DFT results

Crystal  Symmetry  Case  Theory  Remark  Result
shorted capacitor of polar (Pca21) Hf0.5Zr0.5O2 (001) on Ti-ended TiN(111) and under W(110)  -  8 cation planes thick, ordered alloy, rock-salt TiN and bcc W strained to fit the film, abrupt single-domain model, polarization counted from cubic fluorite, polarized toward the top interface  LDA on r2SCAN+rVV10 geometries  not checked against measurements  out-of-plane electric field in the film (negative when opposite to the polarization) 3.6 MV/cm
gaseous Ta(SiCl3)Cl4  -  name: tetrachloro(trichlorosilyl)tantalum  r2SCAN-D4//ωB97X-D3(BJ)  not checked against measurements  ionisation energy (vertical) 9.26 eV; AIE (cation rearranges) 8.33 eV; E(neutral) − E(anion) with both at the neutral equilibrium geometry 2.09 eV; adiabatic electron affinity (rearranged anion) 2.78 eV; vertical detachment energy (VDE) of the structurally rearranged anion 3.28 eV
free-standing monolayer 1T-HfS2 with one S vacancy in the upper face  -  in a periodic sheet of 47 atoms  r2SCAN+rVV10  -  net magnetic moment 0.00 μ_B; radius of the widest straight channel through the sheet (to the nuclei) 2.02 Å; largest displacement of an atom as the defect relaxes 0.41 Å
a-InGaZnO<sub>4</sub> (cooling rate 3 K/ps)  -  Ga atom (bonded to 4 O at 1.81 to 1.90 Å), defect-free quenched configuration #4  r2SCAN with semicore states  such values missed their lab check; a learned potential made the glass; the sign means little, as η is near 1  C_Q(⁷¹Ga) -27.5 MHz
monoclinic ZrO<sub>2</sub>  -  N<sub>O</sub>, O site with CN = 3, q = -1, defect conc. 1E20/cm3, excl. free-carrier scattering, direction-averaged  r2SCAN + T-matrix and Boltzmann transport  this method missed its lab check on dopants that give free carriers; the host's anharmonic force constants fit less well than usual  κ<sub>lat</sub> at 300 K with the defects modeled as pure mass disorder 10.8 W/(m K)
Pd<sub>5</sub>In<sub>3</sub>  Pbam  at the r2SCAN equilibrium geometry, lattice constants ordered c < a < b  HSE06 + Boltzmann transport with a constant mean free path  not checked against measurements  Δρ<sub>⊥</sub>/ρ<sub>0</sub> (orbital, averaged over three axes, Bλ = 100 T·nm) 4.8 %; Δρ<sub>⊥</sub>/ρ<sub>0</sub> (orbital, averaged over three axes, Bλ = 1000 T·nm) 78 %; longitudinal orbital magnetoresistance Δρ/ρ at Bℓ = 100 T nm, averaged over three axes 3.6 %; longitudinal orbital magnetoresistance Δρ/ρ at Bℓ = 1000 T nm, averaged over three axes 38 %
the aqueous cleavage of the Si-Cl bond of Si(SiH3)3-Cl (a cluster model of silicon after a halogen's etch) by water (helped by NH3)  -  3 further explicit waters, etchant at 1 mol/L, associative path  PBE0-D3(BJ)/SMD//B3LYP-D4  this method missed its lab check; in ωB97M-V/SMD it lies below a neighboring minimum, so is no barrier from that side  ΔG‡ of TS2 (Si–Cl scission with 2 H transfers, 25 °C) measured from the separated reactants 14.3 kJ mol⁻¹
dried non-crystalline SiO<sub>2</sub> with strained, surface-exposed Si and free OH at an areal density of 1.4 nm⁻²  -  Br atom (in Br3Hf; bonded to Hf; one of 2 alike) of reacted HfBr4 (split into Br3Hf (on O and Si) and Br (on Si)), adsorbed at an areal density of 0.69/nm²  PBEsol ΔSCF on r2SCAN+rVV10 geometries  its lab check passed, but had no case like this; one small patch, and a learned potential made the glass; the surface is metastable, as it has a lower form; other products may be lower  Br 3d5/2 XPS peak position on a binding-energy scale zeroed at the adsorbate-free surface's vacuum level and calibrated with one measured line 74.50 eV
(110) surface of CuCl  -  ligand transfer Cl* + CF3COOH → CF3COO* + HCl, which hands CF3COO to a top Cu atom (originally bonded to 3 Cl), surface area of 1.60 nm² per cell  rev-vdW-DF2//r2SCAN+rVV10  r2SCAN+rVV10 missed its lab check on barriers; a higher saddle may lie on the way; no saddle was found; the ligand ends on another atom; the whole slab distorted, so it may not be the real surface  highest overall barrier between any state and a later state, with the desorption step counted 1.13 eV
aqueous cleavage of the Si-O bond of Si(OH)3-OB(OH)3⁻ (a cluster model of borosilicate glass) by HF with H3O⁺  -  associative route in 1 M pre-associated etchant with 3 extra explicit solvent waters  ωB97M-V/C-PCM//B3LYP-D4  this method missed its lab check  ΔG for forming the fourth intermediate, an adduct, from the isolated reactants at 25 °C -55.6 kJ mol⁻¹; relative free energy ΔG of the Si–O bond-breaking transition state TS5 at 25 °C (separated reactants taken as zero) -41.1 kJ mol⁻¹; product-complex free energy at 25 °C, referenced to the free reactants -75.7 kJ mol⁻¹
loss of one O atom from adsorbed MoO<sub>2</sub>I to the surface, forming MoOI* and O*, on Si-terminated Mo<sub>3</sub>Si(110)  -  -  harmonic transition-state theory on optB88-vdW//rev-vdW-DF2  the same calculation in rev-vdW-DF2 missed its lab check on barriers  log10 k<sub>fwd</sub> (s⁻¹) at 200 °C 4.7; log10 k<sub>fwd</sub> (s⁻¹) at 300 °C 6.1; log10 k<sub>fwd</sub> (s⁻¹) at 400 °C 7.2; log10 of the site-normalized backward rate constant in s⁻¹ at unit coverages, 300 °C 7.8
Ni3P  I-4  -  r2SCAN+rVV10//rev-vdW-DF2  not checked against measurements  formation energy per atom (from solid Ni and black phosphorus) -0.45 eV per atom
a-Si<sub>3</sub>N<sub>4</sub> with an areal density of 4.3 per nm² for NH<sub>2</sub> and 4.3 per nm² for NH  -  pyridine adsorbed, A = 1.16 nm² per cell  rev-vdW-DF2//r2SCAN+rVV10  not checked against measurements; one patch of a glass that a learned potential made; the slab has a lower form  molecular adsorption energy, E(surface + molecule) − E(surface) − E(molecule) -0.63 eV
TiSi<sub>2</sub>  Cmcm  F<sub>i</sub>  PBEsol + defect scattering theory  not checked against measurements  direction-averaged residual resistivity per atomic percent in the dilute limit 43.0 μΩ cm per at.%
m-HfO<sub>2</sub>  -  La<sub>Hf</sub>, μ<sub>tot</sub>(q = +2) = 3 μB, μ<sub>tot</sub>(q = +1) = 2 μB  HSE  the same atoms are lower as another defect  configuration coordinate displacement ΔQ for the +2/+1 transition 3.25 amu^½ Å; ΔR<sub>max</sub> between charge states +2 and +1 0.14 Å
aqueous SiH<sub>3</sub>-GeH<sub>3</sub> + HF reaction (Si–Ge cleavage, SiGe cluster model)  -  plus 3 explicit H2O, etchant conc. 1 M, proceeding associatively on a path other than the lowest found  DLPNO-CCSD(T)/CBS//B3LYP-D4 plus ωB97M-V/SMD solvation  this method missed its lab check; rough, as a constrained structure stands in for a saddle; ωB97M-V's barriers for Ge and SiGe are far above those from measured etch rates  Δ‡G at 25 °C (greatest increase from the reactants or any preceding local minimum) 98.4 kJ mol⁻¹
elementary step CHCHCCHCHO* + O* → CHCHCCHCO* + OH* on Cu(111)  -  -  harmonic transition-state theory on rev-vdW-DF2  this method missed its lab check on barriers  log10 of the forward rate coefficient in s⁻¹ per surface site at 200 °C, for unit coverages of the reactants 2.9; log10 of the forward rate coefficient in s⁻¹ per surface site at 300 °C, for unit coverages of the reactants 4.7; log10 of the forward rate coefficient in s⁻¹ per surface site at 400 °C, for unit coverages of the reactants 6.0; log10 of the site-normalized backward rate constant in s⁻¹ at unit coverages, 300 °C 2.9
gaseous guan  -  name: the neutral radical of the N,N'-diisopropyl-2-dimethylamidoguanidinato ligand  ωB97M-V//ωB97X-D3(BJ)  not checked against measurements  ionisation energy (vertical) 8.17 eV; AIE (cation rearranges) 5.43 eV; E(neutral) − E(anion) with both at the neutral equilibrium geometry 1.79 eV; vertical electron detachment energy of the anion 2.20 eV
(CH<sub>3</sub>)<sub>3</sub>CNH<sub>2</sub>(ads) → CH<sub>3</sub>C(CH<sub>2</sub>)(CH<sub>3</sub>)NH<sub>2</sub>(ads) + H(ads) on Mo(110) at a PF<sub>3</sub> precoverage of 3.6 nm⁻²  -  in-plane cell area 1.12 nm²  r2SCAN+rVV10//rev-vdW-DF2  the same calculation in rev-vdW-DF2 missed its lab check on clean surfaces' barriers; any barrier to entering the layer is left out  E<sub>a</sub>,app (from the gas-phase reactant) -1.23 eV
an extra Mg atom in amorphous Si2N2O  -  charge +2, mean over cells' lowest sites  r²SCAN  a learned potential made the glass; the guest binds to a flaw of the glass in some cells  Bader charge of Mg 1.77 e; total spin magnetic moment 0 μ_B
H-terminated Si(001)-(2×1) under +3.0% in-plane strain  -  neutral Ga atom on Si's site, A = 2.51 nm² per surface cell  RPBE//r2SCAN+rVV10  r2SCAN+rVV10 missed its lab check  energy change on moving the atom from the ninth layer to the top layer 0.26 eV; segregation energy from layer 9 to layer 2, negative if favorable 0.08 eV; segregation energy from layer 9 to layer 3 (between dimer rows), negative if favorable -0.15 eV; ΔE(9→3) under a dimer row, negative when favorable 0.23 eV; segregation energy to the 4th atomic layer from the 9th, between the dimer rows (negative = energetically favored) -0.09 eV; E<sub>seg</sub>(9→4), site below a dimer row, negative = favourable 0.14 eV
Ge in place of one Ir atom 0.8 Å below the Si-terminated IrSi(011) surface  -  axes b < a < c, Ge relaxes off the site  rev-vdW-DF2  this method missed its lab check on pure metals; metastable, as the impurity lies lower away from the site  substitution energy of Ge for Ir relative to bulk Ge and bulk Ir 0.65 eV
beta-Ga<sub>2</sub>O<sub>3</sub>  C2/m  Mn<sub>Ga</sub>, charge +1, spin 3/2, on the Ga site with 6 O at a mean 2.00 Å, about Cs symmetry, nucleus: Ga with 6 O at 1.92 to 2.13 Å, 3.1 Å from the atom with the most spin, mean of 2 alike  DD-PBE0 on HSE06 geometries  the isotropic part lacks core polarization  isotropic hf interaction constant a of ⁶⁹Ga 11.0 MHz; anisotropic part (A∥ − a<sub>iso</sub>)/2 of the ⁶⁹Ga hyperfine interaction 0.99 MHz
elementary step CH<sub>3</sub>N(CH<sub>3</sub>)CH<sub>2</sub>CN(CH<sub>3</sub>)CH<sub>3</sub>* → CH<sub>3</sub>N(CH<sub>3</sub>)CCH<sub>2</sub>* + N(CH<sub>3</sub>)<sub>2</sub>* on NiAl(110) with mixed Al/Ni termination  -  -  rev-vdW-DF2  -  breaking C-N bond distance at the TS 2.43 Å; ν<sub>imag</sub> of the transition state (magnitude, slab frozen) 91 cm-1; net charge on the adsorbate at the saddle point (Bader partitioning) -1.47 e; ΔE<sub>ZPE</sub>‡ for the forward reaction -0.13 eV
Co_5 on clean β-Mo<sub>2</sub>N(001)  -  most stable structure located, not reacted with the substrate  r2SCAN+rVV10  this method missed its lab check; rests on an intact structure that is metastable against reacting with the surface; the slab's magnetism may be an artefact  E<sub>b</sub>/n relative to isolated adatoms (positive = attractive) 0.28 eV; E<sub>b</sub> = (E<sub>slab</sub> + n E<sub>atom</sub> − E<sub>cluster</sub>/slab)/n 4.04 eV; binding energy relative to separate adsorbed clusters of 3 and 2 atoms (positive if bound) 0.76 eV
MgO  -  vanadium at the Mg position, neutral defect with 3 unpaired electrons, concentration 1 × 10²⁰ cm⁻³  PBEsol (partly with r2SCAN force constants) + T-matrix and Boltzmann transport  the same calculation in r2SCAN missed its lab check; leaves out scattering by the defect's spin or reorientation  average phonon-defect relaxation rate 1/τ at 2 THz, force-constant change only 0.092 ns⁻¹; average phonon-defect relaxation rate 1/τ at 3 THz, force-constant change only 0.40 ns⁻¹; average phonon-defect relaxation rate 1/τ at 4 THz, force-constant change only 1.1 ns⁻¹; average phonon-defect relaxation rate 1/τ at 6 THz, force-constant change only 4.4 ns⁻¹; average phonon-defect relaxation rate 1/τ at 8 THz, force-constant change only 16 ns⁻¹; average phonon-defect relaxation rate 1/τ at 12 THz, force-constant change only 42 ns⁻¹
Al<sub>2</sub>O<sub>3</sub>(0001) (α phase, clean surface)  -  ordered monolayer of the carboxylic acid C19H38O2 (R-COOH → RCOO* + H*, R = octadecyl, H* on a surface anion), grafting density 5.11 molecules/nm², 1 per simulation cell  optB88-vdW on rev-vdW-DF2 geometries  this kind of calculation missed its lab check; such changes were mostly too negative  surface-dipole contribution to the work function change on coating (vacuum-level step, no band bending) -0.44 eV
Ru(cyclo[CH2CHCHCHCHCH])(cymene) adsorbed on Ru(0001)  -  cymene: p-cymene  optB88-vdW//rev-vdW-DF2  the same calculation in rev-vdW-DF2 missed its lab check  energy of formation from Ru(s), CH<sub>4</sub>(g) and H<sub>2</sub>(g) 12.34 eV
dissociative ionization of gaseous CH<sub>2</sub>ClI into CH<sub>2</sub>Cl + I⁺ + 2 e⁻ by electron impact  -  -  CCSD(T)//ωB97X-D3(BJ)  -  thermodynamic threshold (T = 0 K) 12.32 eV
transition state of the gas-phase silylation Rh(C2H4)2(acac) + Si2H6 → Rh(C2H4)2(SiH3) + SiH3OC(CH3)(CHC(CH3)(O))  -  singlet path, step 2 of 2; acac: acetylacetonate  ωB97X-D3(BJ)  -  d(Si–O) for the bond formed by the reaction 1.81 Å; Si-O Mayer bond order (bond formed by the reaction) 0.66
B20 PtAl  -  DFT-r2SCAN optimised crystal structure  LAK + Boltzmann transport with a constant mean free path  not checked against measurements  Δρ<sub>⊥</sub>/ρ<sub>0</sub> (orbital, averaged over three axes, Bλ = 100 T·nm) 1.5 %; Δρ<sub>⊥</sub>/ρ<sub>0</sub> (orbital, averaged over three axes, Bλ = 1000 T·nm) 72 %; longitudinal orbital magnetoresistance Δρ/ρ at Bℓ = 100 T nm, averaged over three axes 0.37 %; longitudinal orbital magnetoresistance Δρ/ρ at Bℓ = 1000 T nm, averaged over three axes 11 %
antipolar orthorhombic ZrO<sub>2</sub> (Pbca) with 6.25 cat.% La, 3.12 cat.% Ti and charge-compensating oxygen vacancies (1.56% of O sites)  -  stress-free, Zr<sub>29</sub>La<sub>2</sub>TiO<sub>63</sub> SQS supercell, one configuration  r2SCAN+rVV10  -  O effective coordination number 3.3; average length of bonds to O 2.145 Å